With DFT-LDA, we obtain for intermetallic HfTiMoPd [No. 99] an E_form of -0.46 eV per atom.
Calculations on intermetallic Hf₃TiIn [No. 44] with r2SCAN meta-GGA yield a longest center-to-vertex distance in the In coordination polyhedron of 3.292 Å.
With DFT-LDA, we obtain for intermetallic MgPt₆Sn [No. 123] an E_form of -0.52 eV per atom.
With r2SCAN meta-GGA, we obtain for Rb₄HI₃ [No. 65] an atomic volume of 46.2 Å3/atom.